r²SCAN-L predicts that the point defect V_Se× (site 3 of 3) in MgPb4Se5 (magnesium lead selenide) (space group #12) (30-atom cell, from the pure elements) (remark: doubtful: it includes the strain energy of another functional's geometry) has an E_form of 2.65 eV.